With HSE06+D3, we obtain for AuBr3 [P-1] (at 3 GPa) a maximum first-shell bond length around gold of 2.474 angstrom and a relative change in volume ΔV/V$_{0}$ of -18.04 %.

Calculations on AuGeAs$_{2}$ [C2/m, monoclinic] (+2% equibiaxial strain in (100)) with r²SCAN yield a maximum first-shell bond length around gold of 2.821 angstrom and a relative change in the (100) interplanar spacing of -0.528 %.